crystal & symmetry & system & functional & remark & result \\
\hline
Sr₂PdO₃ & Immm & (001) surface plane, O termination above Sr, from the bulk band edges & r2SCAN & - & CBM depth below vacuum 2.35 eV \\
BiTeI & P2₁/m & tellurium on the iodine site (TeI) & HSE06 & further charges may be stable & acceptor ionization energy (0/-) 0.17 eV; trap depth E_c − E_t (0/-) 1.56 eV \\